DFT results

With DFT (PBEsol), we obtain for a (010)-oriented orthorhombic Mg2Rh3Si surface (Cmmm, orthorhombic) (6.3 Å film) a surface energy σ of 1.99 J/m².
With vdW-DF-C09, we obtain for a (100)-oriented orthorhombic Ba2CdP2 surface (Cmc21, orthorhombic) (8.9 Å film) a calculated E_g (direct) of 0.784 eV.
Calculations on a (0001)-oriented hexagonal RbMo3Se3 surface (P63/m, hexagonal) (4.5 Å film) with r2SCAN+D3(BJ)-ATM yield an ionization energy of 4.40 eV.
With DFT (PBEsol), we obtain for the (010) surface of Ga3Al2As4Sb (Cm) (4.1 Å film) a conduction band minimum below the vacuum level of 3.75 eV.
Calculations on tavorite LiFeSO4F (P-1) with r2SCAN+rVV10 yield a maximum local spin moment of 3.541 Bohr magnetons.
Calculations on Sb_Sn (site 4 of 4) in trigonal Pd3Au4AgSn8 (P-3m1, trigonal) (1 in 24) with hybrid DFT (HSE06) yield a near-Fermi-level density of states (DOS, window half-width ≈ 0.4 eV) of 0.286 states/eV per atom.
Calculations on neutral H_i in cubic Zr7Te (Fm-3m, cubic) (32-atom cell, Zr-rich) with DFT (PBEsol) yield a formation enthalpy of -0.58 eV.
With DFT (r2SCAN), we obtain for neutral Va_Zr in tetragonal ZrTi3Au4 (P4mm, tetragonal) (32-atom cell) a mean radial shift ⟨Δr⟩ of the defect's first neighbours (negative if inward) of -0.097 Å and a maximum atomic displacement in the host lattice of 0.361 Å.
Calculations on Sn_Mn in monoclinic Li2MnBr5 (Cm, monoclinic) (1 in 4) with mBEEF (remark: doubtful: the moment doesn't fit the electron count, so bands are partly filled on this k-mesh) yield a total magnetization of the cell of 4.33 Bohr magnetons and a maximum local spin moment of 4.163 Bohr magnetons.
With MACE-MPA-0 (machine-learned potential), we obtain for CaRu2O6 (P-31m) a volume per atom of 13.3 Å^3/atom.
With PET-MAD-S 1.6 (machine-learned potential), we obtain for a (010)-oriented monoclinic MoIr5 surface (C2/m, monoclinic) (5.8 Å film) a surface energy σ of 3.28 J/m².
With DFT (r2SCAN), we obtain for neutral Hf_Sb in cubic HfRuSb (F-43m, cubic) (24-atom cell) a mean radial shift ⟨Δr⟩ of the defect's first neighbours (negative if inward) of -0.064 Å and a maximum atomic displacement in the host lattice of 0.064 Å.